Calculated properties

La3P2O (No. 71) by MACE-MPA-0 (machine-learned potential) -> polycrystalline shear modulus in the Voigt-Reuss-Hill approximation 44.55 GPa, Young's modulus (Voigt–Reuss–Hill average) 113.0 GPa, Poisson's ratio (Hill) 0.268, speed of sound (longitudinal, polycrystalline) 4.952 km/s, polycrystalline transverse sound velocity 2.788 km/s, Debye temperature ΘD from the average sound velocity 320.7 K
Zn2SeTe (P3m1) by DFT-LDA -> polycrystalline shear modulus in the Voigt-Reuss-Hill approximation 27.92 GPa, Young's modulus (Voigt–Reuss–Hill average) 72.85 GPa, elastic stiffness c11 101.5 GPa, elastic stiffness c12 45.98 GPa, elastic stiffness c13 35.51 GPa